We ran DFT (r2SCAN) on the neutral Pt vacancy in MgPt3 in Pm-3m (Pt-rich regime) and found that its E_f is 1.65 eV. We ran DFT (r2SCAN) on the neutral Ti vacancy in HfTiO4 in P-1 (Ti-rich regime) and found that its E_f is 13.97 eV. We ran DFT (r2SCAN) on the neutral Pd vacancy in Sm2PdGa3 in Cm (Pd-rich regime) and found that its E_f is 2.31 eV. We ran r2SCAN+rVV10 on the neutral Te vacancy in Ba2GeTe4 in P21/m (Te-rich regime) and found that its E_f is 1.10 eV. We ran DFT (r2SCAN) on the neutral O vacancy in AgPdO2 in P2/m (O-rich regime) and found that its E_f is 1.94 eV. When the neutral Zr vacancy in ZrSbSe in Immm (Zr-rich regime) is calculated with r2SCAN+rVV10, the E_f is 4.67 eV. We ran hybrid DFT (HSE06) on the neutral O vacancy in ThSiO4 in I41/amd (O-rich regime) and found that its E_f is 6.13 eV. When the neutral Sb vacancy in Ce3Pd6Sb5 in Pmmn (Sb-rich regime) is calculated with DFT (r2SCAN), the E_f is 2.07 eV. We ran DFT (r2SCAN) on the neutral O vacancy in Y5Ir2O12 in C2/m (O-rich regime) and found that its E_f is 2.95 eV. We ran r2SCAN+rVV10 on the neutral Se vacancy in MgHg2CdSe4 in I-42m (Se-rich regime) and found that its E_f is 2.12 eV. We ran DFT (r2SCAN) on the neutral Al vacancy in ZnGaAlSe4 in I-4 (Al-rich regime) and found that its E_f is 5.37 eV. When the neutral Au vacancy in NaAuIn2 in Cmcm (Au-rich regime) is calculated with DFT (r2SCAN), the E_f is 1.39 eV. We ran r2SCAN+rVV10 on a neutral Ga vacancy in LaGaTe2 in Cmcm (Ga-rich) and found that its E_f is 1.44 eV. We ran DFT-PBEsol on the neutral N vacancy in HfTi3N2 in Amm2 (N-rich regime) and found that its E_f is 4.48 eV. When a neutral Ni vacancy in CaNi3 in P63/mmc (Ni-rich) is calculated with DFT (r2SCAN), the E_f is 0.89 eV. When the neutral Pd vacancy in La3Pd3Cu2 in P-62m (Pd-rich regime) is calculated with DFT (r2SCAN), the E_f is 1.74 eV.